DFT results

| Crystal | Functional | Remark | Migration energy of the S–vacancy pair on Rh sites along [001] [eV] | Migration energy of the S–vacancy pair on Rh sites along [1-30] [eV] | Migration activation energy Em of interstitial(cy) S parallel to [001] [eV] | Migration activation energy Em of interstitial(cy) S parallel to [1-30] [eV] |
|---|---|---|---|---|---|---|
| S diffusion along the Σ5 (310)[001] symmetric tilt grain boundary in fcc Rh | RPBE | the same calculation in r2SCAN missed its lab check | 1.02 | 1.01 | 1.14 | 1.12 |